gold copper silicide Au2Cu8Si, (100) surface slab, roughly 13 angstroms thick, using the ordered phase's crystallographic axes, outermost gold atoms replaced by lithium by WC → density of states within about 0.2 eV of the Fermi level 0.313 states/eV per atom